## InLaO₄Sr (I4mm, no. 107)
DFT (PBE) results
volume per atom: 15.7 Å3/atom

## Cd₃Ga₂Pt₃ (Pmm2, no. 25), +1.6% uniaxial strain parallel to [001]
PET-OMat-S (machine-learned potential) results
volume per atom: 18.8 Å3/atom

## ordered WS₁.₇₅Se₀.₂₅ (P3m1, no. 156), +1.6% equibiaxial strain in (0001)
r²SCAN+rVV10 results
strain energy per atom: 8.599 meV per atom
⟨σ_∥⟩ (tension positive): 4.562 GPa

## Cu3Sn (Pmmn), at 9 GPa
DFT (PBE) results
density of states within about 0.2 eV of the Fermi energy: 0.258 states/eV per atom